DFT-LDA gives CdHgSe2 (space group P4/mmm) a theoretical band gap E_g of 0.00 eV.

DFT (PBEsol) gives orthorhombic sodium ferrate (Na2FeO4) (space group #63) a ΔH_f of -1.38 eV atom⁻¹. When Na2FeO4 (phase not stated) is measured, the formation enthalpy is -251 kcal/mol.

DFT-LDA gives rhombohedral intermetallic Ca2Cu3Zn (space group #166) (remark: doubtful: it includes the strain energy of another functional's geometry) a ΔH_f of -0.14 eV atom⁻¹.

r²SCAN+rVV10 predicts that tetragonal Sr3Fe2O4F2 (space group #139) has a ΔH_f of -2.74 eV atom⁻¹.

r²SCAN+D3(BJ)-ATM predicts that MoGe2 (space group P6222) (-1.5% biaxial strain in the (0001) plane) has a strain-induced change in total energy of 7.210 meV/atom and a direction-averaged in-plane stress σ_ip (positive for tension) of -5.347 GPa.

r²SCAN+D4 predicts that Fr2AsOF5 (space group I4mm) (-2.4% uniaxial strain along [110]) has a mean atomic volume of 21.3 Å³ per atom.

optPBE-vdW predicts that tetragonal germanium dioxide (GeO2) (space group #87) has a theoretical band gap E_g of 3.05 eV. When GeO2 (rutile, P42/mnm) is measured, the band gap is 4.68 eV.

SCC-DFTB+LJ (tight binding) gives C4H10 (space group P21/c) (-3.6% biaxial strain in the (001) plane) a conduction-band effective mass of 1.13 m_0.

DFT (PBEsol) predicts that tetragonal yttrium germanide YGe2 (space group #141) (+2% biaxial strain in the (001) plane) has a D(E) averaged from about 0.2 eV below to about 0.2 eV above E_F of 0.328 states/eV per atom, a strain-induced change in total energy of 7.586 meV/atom and a direction-averaged in-plane stress σ_ip (positive for tension) of 2.761 GPa.

r²SCAN+D3(BJ) gives C4H7BrClNS2 (space group Cc) (at 0.5 GPa) a mean atomic volume of 12.4 Å³ per atom.

DFT (PBEsol) predicts that Rb2HgF6 (space group Fm-3m) (+1.6% uniaxial strain along [001]) has a strain-induced change in total energy of -0.275 meV/atom and a uniaxial stress σ (positive in tension) of -0.187 GPa.

r2SCAN meta-GGA gives orthorhombic tantalum niobium vanadium nitride TaNb2VN4 (space group #25) (at 3 GPa) a mean atomic volume of 10.2 Å³ per atom.

r2SCAN meta-GGA gives tetragonal intermetallic W5Mo (space group #123) a cell parameter a of 3.170 Å, a length of lattice vector c of 9.510 Å, a crystallographic density D_x of 17.64 g/cm³ and a mean nearest-neighbour (NN) spacing of 2.744 Å.

DFT (PBEsol) gives orthorhombic intermetallic TiNb (space group #59) a bulk modulus of 140 GPa.

AK13 predicts that cubic intermetallic SrMnIn3 (space group #221) has a magnetization M of 0.00 μB per atom.

DFT-LDA predicts that C14H12Ag2F6N4S4 (space group P-1) (remark: doubtful: it includes the strain energy of another functional's geometry) has a ΔH_f of -0.40 eV atom⁻¹.